Simulation summary

CoAuP (F$\bar{4}$3m, no. 216) was studied in WC, where its DOS near E$_F$ (about ±0.2 eV) equals 0.591 states/eV per atom, its average Fermi velocity equals 4.500 10⁵ m/s, its spin polarisation in the vicinity of the Fermi level equals -2.48 % and its largest on-site spin moment equals 1.146 μB.
AlGa$_2$B$_3$N$_2$Sb$_4$ (Cm, no. 8) was studied in PBEsol+D3(BJ), where its DOS near E$_F$ (about ±0.4 eV) equals 0.196 states/eV per atom.
Ga$_2$InP$_2$Sb (Imm2, no. 44) was studied in PET-OMAD-S (machine-learned potential), where its compression modulus equals 63 GPa.
SnAl$_2$MgO$_6$ (P$\bar{3}$m1, no. 164) was studied in r2SCAN+D3(BJ) (remark: doubtful), where its c-axis component of the lattice thermal conductivity tensor at 300 K equals 2.854 W m-1 K-1.
Within TPSS, PbSn$_3$Si$_2$ (Imm2, no. 44) is found to have a DOS near E$_F$ (about ±0.2 eV) of 0.074 states/eV per atom.
Within HSE06, In$_2$VZr$_3$C$_2$ (P3m1, no. 156) is found to have an E$_{form}$ of -0.70 eV/atom.
Within r2SCAN, CsRb2ScP2O8 (P-3m1) is found to have an E$_{form}$ of -2.78 eV/atom.
MoO$_3$ (molybdic oxide) (Cc, no. 9) was studied in HSE06 (remark: doubtful; without LO-TO splitting), where its maximum zone-center phonon frequency (no LO-TO splitting) equals 1076 cm^-1. As measured, MoO3 (Pnma) has a highest zone-centre phonon of 1000 cm⁻¹ (298 K, b_u Mo-O1 stretch, infrared spectroscopy).
InHg$_2$AgSeS$_3$ (Cm, no. 8) was studied in HSE06, where its E$_{form}$ equals -0.39 eV/atom.
Within PBEsol, Pd2CuZn (C2/m) is found to have a DOS near E$_F$ (about ±0.2 eV) of 0.431 states/eV per atom, an average Fermi velocity of 6.752 10⁵ m/s, a VRH shear modulus G of 55.15 GPa, an E$_{Hill}$ of 149.5 GPa, a Poisson's ratio ν$_H$ in the Hill approximation of 0.355 and a polycrystalline longitudinal sound velocity of 4.843 km/s.
FrCsAg2Te2 (P-3m1) was studied in PBEsol, where its volume per atom equals 36.6 Å³ per atom.
Within rev-vdW-DF2, ZnNb$_4$SiC$_2$ (P$\bar{6}$m2, no. 187) (remark: doubtful: it includes the strain energy of another functional's geometry) is found to have an E$_{form}$ of -0.51 eV/atom.
Fe3GaAl2 (P4/mmm) (-3.6% biaxial strain in the (001) plane) was studied in r2SCAN, where its lowest Γ-point phonon frequency excluding acoustic modes (imaginary reported as negative) equals 119.1 cm^-1.
Pb$_2$Cd$_2$PSb$_3$ (C2, no. 5) was studied in PET-OMat-S (machine-learned potential), where its E$_{form}$ equals 0.08 eV/atom.
Within TM, Ga$_2$SSe$_2$ (Cm, no. 8) (remark: doubtful: the cell isn't fully relaxed) is found to have an E$_{form}$ of -0.62 eV/atom.
Within HISS, anti-CdI2-type dititanium monoxide (P$\bar{3}$m1, no. 164) (-2% [1$\bar{1}$00] uniaxial strain) is found to have a volume per atom of 11.7 Å³ per atom.